Calculated properties

thermal ALD of Mo on Mo(111) from MoCp(CO)2(NO), then CH3OH, doses: 10 Pa for 2 s then 100 Pa for 10 s, with 5 s purges
functional: a mean-field microkinetic model on rev-vdW-DF2 (worse than guessing on published processes)
remark: this model missed its lab check; the precursor already loosens a ligand as it lands; the model has no sink for the precursor's carbon, so any that stays limits growth; no growth of Mo, with solid C favoured; that may be false, as this functional puts deposition too far uphill
net growth per cycle (GPC) of Mo at 100 °C: 0.00 atoms/nm²
net growth per cycle (GPC) of Mo at 200 °C: 0.00 atoms/nm²
net growth per cycle (GPC) of Mo at 300 °C: 0.00 atoms/nm²
net growth per cycle (GPC) of Mo at 400 °C: 0.00 atoms/nm²